First-principles data

Formula; Case; Method; Remark; Result
wurtzite gallium(III) nitride; complex formed by a H interstitial defect and a Be-for-Ga substitution, charge 0, atom: N with 1 H at 1.01 Å and 3 Ga at 1.94 Å, 1.0 Å from the defect; DFT (r2SCAN); -; "N Bader charge q (ground state) -1.47 e; N Bader charge variation ΔQ with respect to the perfect lattice 0.14 e"
pristine AlN(10-10); "surface N atom (bonded to 3 Al, and to Hf of the adsorbate; level with the adsorbate-free surface's top heavy atom) beside intact adsorbed Hf(NMe2)4, adsorption density 0.59 nm⁻²"; r²SCAN on r²SCAN+rVV10 geometries; partly dissociated, with a bond stretched by over 18%; "ground-state q_Bader(N) -2.23 e; final-state Bader charge of N, including the core-hole charge -1.68 e"